DFT results

[rev-vdW-DF2//r²SCAN+rVV10] Ge(100)(2×1) with two H atoms per dimer (one on each Ge), etch step (*Ge)Ge(OH)3 + H2O(g) + NH3(g) → *GeH + Ge(OH)4(g) + NH3(g) (H2O breaking the last Ge-Ge back bond, with NH3 as the proton's relay; once the site has reacted with 2 H2O), supercell cross-section 1.28 nm² (remark: r2SCAN+rVV10 missed its lab check on barriers; may include the relief of strain in an etched pit): reverse barrier (from the adsorbed products) = 0.20 eV